{"formula": "Si(100)-(2×1) passivated with one Cl per dimer atom (two per dimer)", "case": "etch step (*Si)2SiCl2 + Br(g) → (*Si)SiBrCl2 + *Si• (Br• breaking the Si-Si back bond; once the site has reacted with 1 Cl2), 1.18 nm² cell", "xc": "HSE06-D3(BJ)//r2SCAN+rVV10 with a ωB97M-V cluster correction", "remark": "not checked against measurements; includes the strain of a crowded layer; the path was followed in a higher electronic state; without the halogen atom's spin-orbit coupling", "reaction energy with the separated reactants as the zero of energy [eV]": -1.80}
{"formula": "AlH3(N(CH3)3) adsorbed on Al/Sc-terminated Al3Sc(111) precovered with 5.2 I per nm²", "case": "1.16 nm² cell", "xc": "RPBE//rev-vdW-DF2", "remark": "the same calculation in rev-vdW-DF2 missed its lab check on clean surfaces; the layer rearranges into a higher form than its reference, and a lower one may exist", "energy of adsorption (negative = exothermic) [eV]": 0.16}
{"formula": "monoclinic HfO2", "sg": "#14", "case": "pair made of Hf-site Y and an O-site vacancy, on the O site with 3 Hf neighbours at a mean 2.08 Å, net spin 1 μB at charge 0 and 0 μB at charge -1", "xc": "HISS", "mass-weighted displacement ΔQ between charge states 0 and -1 [amu^½ Å]": 2.73, "maximum atomic displacement between charge states 0 and -1 [angstrom]": 0.13}
{"formula": "clean (0001)-oriented α-Al2O3 surface", "case": "F atom (bonded to S; F-S 1.60 Å) of intact adsorbed SF4, coverage 0.73 per nm²", "xc": "r2SCAN ΔSCF on r2SCAN+rVV10 geometries", "remark": "not checked against measurements; partly dissociated, with a bond stretched by over 18%; at best metastable, as a reacted form is lower", "initial-state part of the F 1s shift (relative to F bonded to S in gaseous SF4, 1.56 Å from its heavy neighbour) [eV]": -0.50}
{"formula": "heavily doped AlAs (F-43m) with 1.56% substitution of As by Si ([Si] = 3.4×10²⁰ cm⁻³)", "case": "periodic array of neutral dopants, at the undoped r2SCAN lattice, no spin-orbit coupling", "xc": "TASK on r2SCAN geometries", "remark": "not checked against measurements", "calculated band gap E_g of the undoped host [eV]": 2.451}
{"formula": "Al4Sb3As", "sg": "P-43m", "case": "Ir on Al's site, an ordered alloy", "xc": "DD-RSH-CAM", "remark": "a lower state may be missing", "emission bandwidth at room temperature for electron capture by a center of charge +1 [eV]": 0.20}
{"formula": "amorphous In-Ga-Zn oxide (In:Ga:Zn = 2:3:1)", "case": "Zn atom (bonded to 4 O; 3.43 Å from the defect) at interstitial H (charge -1; as a hydroxyl; nearest metals Ga at 2.3 Å, In at 2.7 Å, In at 2.8 Å, In at 3.1 Å and Ga at 3.2 Å)", "xc": "r2SCAN", "remark": "not checked against measurements; a learned potential made the glass; it may ionize in a larger cell; metals trap two of the electrons, and in HSE06 such forms are almost never as stable as charge +1; without the cell's charged background, about 0.2 eV higher per unit of positive charge; with the core hole its sign may differ", "initial-state Zn 1s core-level shift (CLS) from the mean Zn binding energy in the defect-free film [eV]": -0.01, "initial-state Zn 1s core-level binding energy shift relative to the same atom in the defect-free structure [eV]": 0.00}
{"formula": "cubic ZnS", "case": "Zn-site Al, in the growth that favours it most, with chemical potentials relative to the elements of -0.28 eV for Al and 0 eV for Zn", "xc": "r2SCAN with HSE06 band edges + a hydrogenic model with r2SCAN's band mass", "remark": "not checked against measurements", "formation energy E_f of the defect with charge 0 for a Fermi level at the top of the valence band [eV]": 1.35}
{"formula": "amorphous SiO2 with 4.1 Si-CH3 groups/nm²", "case": "C atom (in C12H28HfO4; bonded to 3 H and C; one of 8 alike) of reacted Hf(OiPr)4 (split into C9H21HfO3 (on O) and C3H7O (on Si)), coverage 0.34 per nm²", "xc": "HSE06 ΔSCF on r2SCAN+rVV10 geometries", "remark": "not checked against measurements; one small patch, and a learned potential made the glass; other products may be lower", "core-level C 1s binding-energy shift (relative to C bonded to 3 H and C in gaseous Hf(OiPr)4) [eV]": -0.25}
{"formula": "bare AlN(10-10) surface", "case": "ordered monolayer of the phosphonic acid C6H2F5O3P (R-PO(OH)2 → RPO3H* + H*, R = pentafluorophenyl, H* on a surface anion)", "xc": "rev-vdW-DF2", "remark": "not checked against measurements; a small difference, which magnifies errors; at one density or more, protons moved, so the layer isn't quite the equation's product; at one density or more, the molecules pull a cation off the surface, and may etch it", "differential reaction energy per molecule from 3.24 to 4.32 molecules/nm² (negative = favorable) [eV]": -2.3}
{"formula": "CoSi2", "sg": "Fm-3m", "case": "fluorite-type structure, in shear on (110) along [001], other stresses relaxed", "xc": "r2SCAN", "remark": "the structure may change to another form before the highest stress; past the first instability in r2SCAN", "shear-induced dilatation at 14.9% shear strain [%]": 0.6, "shear-induced dilatation at 15.8% shear strain [%]": 0.7, "shear-induced dilatation at 16.6% shear strain [%]": 0.8, "shear-induced dilatation at 17.5% shear strain [%]": 0.8, "shear-induced dilatation at 21% shear strain [%]": 0.9, "shear-induced dilatation at 24.5% shear strain [%]": 0.9}
{"formula": "gas-phase RuF5 + Si2Cl6 silylation product complex before separation into Ru(SiCl3)F4 and SiCl3F", "case": "quartet", "xc": "PBE0-D3(BJ)//ωB97X-D3(BJ)", "remark": "not checked against measurements", "enthalpy at 298 K with respect to the infinitely separated reactants [kJ/mol]": -288.3}
{"formula": "ligand-transfer intermediate in the gas-phase reaction HfCl4 + Ga(CH3)3 → Hf(CH3)Cl3 + Ga(CH3)2Cl", "case": "singlet, with both the old and the new bonds, off the path", "xc": "r2SCAN-D4//ωB97X-D3(BJ)", "remark": "not checked against measurements", "enthalpy at 298 K with respect to the infinitely separated reactants [kJ/mol]": -38.6}
{"formula": "second transition state of H3PO4-aided water attack on the SiGe model cluster SiH(GeH3)(OH)-GeH3 in aqueous solution (Si–Ge cleavage pathway)", "case": "3 further explicit waters, etchant at 1 mol/L, direct path with no adduct; at this point: 2 H transfers", "xc": "ωB97M-V/SMD//B3LYP-D4", "IAO atomic charge at the Si centre [e]": 1.23, "IAO atomic charge on the departing Ge atom [e]": -0.12}
{"formula": "HN(CH3)2_ads → N(CH3)2_ads + H_ads on aluminum-terminated NiAl(100)", "xc": "rev-vdW-DF2", "remark": "not checked against measurements", "ΔE of reaction with adsorbates at infinite separation [eV]": -0.61}
{"formula": "amorphous In-Zn-O with In:Zn = 2:1", "case": "In atom (bonded to 5 O; 2.67 Å from the defect) at interstitial H (charge +1; as a hydroxyl; nearest metals Zn at 2.4 Å, In at 2.6 Å, In at 2.7 Å, In at 2.7 Å and Zn at 3.0 Å)", "xc": "r2SCAN", "remark": "not checked against measurements; a learned potential made the glass; includes a lasting rearrangement of the glass; without the cell's charged background, about 0.2 eV higher per unit of positive charge; with the core hole its sign may differ", "initial-state In 1s core-level shift (CLS) from the mean In binding energy in the defect-free film [eV]": -0.14, "initial-state In 1s core-level binding energy shift relative to the same atom in the defect-free structure [eV]": -0.11}